bare (100) face of TiN, reaction [C5H7O2]* + HfCl4 → Cl* + [C5H7O2]HfCl3* at a full inhibitor layer of acetylacetone (enol) (bound by Hacac → C5H7O2* + ½ H2; 3.4 per nm²), A = 1.78 nm² per cell by optB88-vdW//r2SCAN+rVV10 (remark: not checked against measurements; other bonds change too) -> reaction energy (from the separated reactants to the adsorbed products) 0.00 eV
amorphous Si3N4 with 4.3 NH2 and 4.3 NH per nm², reaction N-H* + Ru(PhEt)(Et-chd) → N-Ru(Et-chd)(PhEt·H)* (Ru(PhEt)(Et-chd) = (1-ethyl-1,4-cyclohexadiene)(ethylbenzene)ruthenium) at a full inhibitor layer of butanal (bound by butanal → C4H8O*; 0.9 per nm²), 1.16 nm² cell by rev-vdW-DF2//r2SCAN+rVV10 (remark: not checked against measurements; its edge-sharing tetrahedra may be unusually reactive; one patch of a glass that a learned potential made; the slab has a lower form) -> reaction energy (from the separated reactants to the adsorbed products) 0.38 eV
reaction Ta((CH3)3CN)(N(CH3)2)2(NH2)* → Ta((CH3)3CN)(N(CH3)2)2(NH)* + H* on N-terminated ε-TaN(10-11) by rev-vdW-DF2 (remark: this method puts whole depositions too far uphill) -> reaction energy (each species adsorbed separately) -1.03 eV
amorphous SiO₂ with 4.1 OH per 100 Å² of surface, reaction OH* + PhCOOH → C7H5O2* + H2O (PhCOOH = benzoic acid), A = 1.45 nm² per cell by rev-vdW-DF2//r2SCAN+rVV10 (remark: not checked against measurements; one patch of a glass that a learned potential made; the slab has a lower form) -> reaction energy (from the separated reactants to the adsorbed products) -0.76 eV, reaction energy (from the separated reactants to the separated products) -0.12 eV, desorption energy of the gaseous product 0.64 eV
reaction Ti(CH3)2Cp2* → Ti(CH2)(CH3)Cp2* + H* on Al-terminated Al3Ti(110) by r2SCAN+rVV10//rev-vdW-DF2 (remark: this method puts whole depositions too far uphill) -> reaction energy (each species adsorbed separately) -0.24 eV
splitting of SiH₃OH* into co-products SiH₃* and OH* on the (110) face of tungsten by optB88-vdW//rev-vdW-DF2 (remark: not checked against measurements) -> reaction energy (each species adsorbed separately) -0.18 eV
H-terminated Si(110) (one H per top-layer Si atom), reaction Si-H* + AsH3 → Si-AsH2* + H2, A = 1.25 nm² per cell by rev-vdW-DF2//r2SCAN+rVV10 (remark: not checked against measurements) -> reaction energy (from the separated reactants to the adsorbed products) -0.43 eV, reaction energy (from the separated reactants to the separated products) -0.38 eV, desorption energy of the gaseous product 0.05 eV
splitting of Mo(CH₂CHCHCH₂)₂(CH₂CHCCH₂)* into co-products Mo(CH₂CHCHCH₂)₂* and CH₂CHCCH₂* on the (110) face of molybdenum by rev-vdW-DF2 (remark: this method puts whole depositions too far uphill) -> reaction energy (each species adsorbed separately) -0.85 eV